First-principles data

r2SCAN run on CaTiO3 [Cmcm] finished: mean Bader effective charge Q_B of Ca = 1.61 e, mean Bader effective charge Q_B of Ti = 2.34 e, mean Bader effective charge Q_B of O = -1.32 e
r2SCAN+U+rVV10 run on PbInCrCl6 [#149] finished: formation energy per atom = -1.24 eV per atom